Calculated properties

| Compound | Symmetry | System | Theory | Result |
|---|---|---|---|---|
| Hf3ZrRh2 | P4mm | V substituting for Hf (next to 5 Hf, 4 Rh and 4 Zr), 1 in 12 | GAM | mean density of states in a window of roughly ±0.4 eV centred on E_F 0.814 states/eV per atom |
| ZrIrP(100) | Pnma | film thickness 6.5 Å | optB88-vdW | mean density of states in a window of roughly ±0.2 eV centred on E_F 0.538 states/eV per atom |
| yttrium monoaluminate(110) | Pmc21 | film thickness 11.8 Å | HSE06 hybrid DFT | electron affinity (EA) 1.81 eV |
| boron carbide (B13C2) | - | - | DFT (PBEsol) | mean density of states in a window of roughly ±0.4 eV centred on E_F 0.219 states/eV per atom |